Computed values

According to DFT-PBEsol, the band of the O-H stretch of OH bonded to Hf (the highest in wavenumber of 3 such; one mode per cell) at the reacting site before the step Hf-O-H* + Zr(NMe2)4 → Hf-O-Zr(NMe2)3* + HNMe2 (earlier: HfCl4 binds at O-H and loses Cl as HCl, then H2O replaces the grafted group's Cl with OH, releasing HCl (three times)) on α-cristobalite SiO2(101) with a single-silanol density of 4.9 nm⁻² (simulation cell of 1.6 nm²) (remark: not checked against measurements) has an IIR per cell (E ⊥ surface) of 110 km/mol.

At the DFT-PBEsol level, the band of the rock of CH2 bonded to two C (mixed with the rock of CH3 bonded to C; one mode per cell) at the reacting site after the step Si-H* + Ru(EtCp)(dmpd) → Si-Ru(EtCp)* + Hdmpd (dmpd = 2,4-dimethylpentadienyl) on Si(100)-(2×1), with one H on each dimer atom (1.2 nm² cell) (remark: not checked against measurements; the product may have lower forms; rough, from few k-points) shows an infrared intensity per cell, sum of the two in-plane polarizations of 3.7 km/mol.